PBEsol run on Si: silicon with 1 As and 1 C added, and 3 Si removed, structure 48d9d9 finished: energy from the start = -0.46 eV